Calculated properties

crystal, space group, system, method, remark, result
PbHg3Se4, Pmn21, -, PBEsol, -, cell volume per atom 31.2 Å^3/atom
ZnCd₃Te₂Se₂, "C2, #5", -, optB88-vdW, -, electron effective mass 0.06 m_0
HgIn₄SeTe₂, "P2/m, #10", "gallium at the mercury position, 1 out of 4", N12, -, density of electronic states g(E) within roughly 0.4 eV on either side of the Fermi level 0.372 states/eV per atom
Sn₂AuSb (101̄0) surface, "R3̄m, #166", 7.3 Å thick, PBEsol, -, γ_surf 0.45 J/m2
V₂TiHf₄N₇, "R3m, #160", -, PBEsol, not the ground state; doubtful, density of electronic states g(E) within roughly 0.4 eV on either side of the Fermi level 0.487 states/eV per atom
La4Ga3Sn, Pmm2, "Zn substituting for Ga (site 1 of 3), 1 in 12", r2SCAN, -, ΔE_sub 0.93 eV
Sb3Se4, R-3m, -, r2SCAN+D3(BJ), -, theoretical band gap 0.00 eV
Zn₂GeO₄, "I4₁/amd, #141", "bismuth at the germanium position, 1 out of 4", vdW-DF2, doubtful, total spin magnetic moment of the cell 0.359 Bohr magnetons; maximum atom-resolved spin moment 0.059 Bohr magnetons